Simulation summary

Crystal	Symmetry	Theory	Intraband plasma frequency [eV]	v_F,rms [×10⁵ m/s]	ρ_0 × λ [×10⁻¹⁶ Ω m²]	Minimum plasma frequency [eV]	Largest principal value of ω_p [eV]	Figure of merit ρλ along the optimal transport axis [×10⁻¹⁶ Ω m²]
Al2Li3Pd3	R3m	DFT (r2SCAN)	6.25	7.87	10.3	5.56	6.57	9.58
Au2GaMg3	Immm	DFT (r2SCAN)	6.93	10.8	11.6	4.56	8.01	8.88
Pd7Pt5	C2/m	DFT (r2SCAN)	5.94	3.83	6.01	4.81	6.59	5.32
AlIn5Mg6	Immm	DFT (r2SCAN)	8.61	13.1	9.12	8.04	8.94	8.54